At the DD-PBE0 on HSE06 geometries level, a Zr dopant on a Hf site next to an O self-interstitial in ferroelectric orthorhombic hafnium(IV) oxide (charge -1, spin 1/2, about C1 symmetry, nucleus: Hf with 8 O at 2.02 to 2.88 Å, 2.88 Å from the atom with the most spin) (remark: this charge is never the stable one; the electron may be partly the host's own; the isotropic part lacks core polarization) shows an isotropic hyperfine coupling constant of ¹⁷⁷Hf of -6.91 MHz and a ¹⁷⁷Hf anisotropic hyperfine parameter b (A∥ = a + 2b) of -0.30 MHz. According to PBEsol on HSE06 geometries, a Mn dopant on a Hf site in zircon-type hafnium(IV) silicate (charge -1, spin 2, about C2v symmetry, nucleus: Hf with 8 O at 2.01 to 2.28 Å, 3.64 Å from the atom with the most spin, mean of 2 alike) (remark: hardly checked against measurements for such a metal; the isotropic part lacks core polarization) has an isotropic hyperfine coupling constant of ¹⁷⁷Hf of 0.57 MHz and a ¹⁷⁷Hf anisotropic hyperfine parameter b (A∥ = a + 2b) of 0.15 MHz.